Calculated properties

We ran r²SCAN on GeSb2SeTe3 in Imm2 (at 3 GPa) and found that its volume per atom is 29.2 A^3/atom.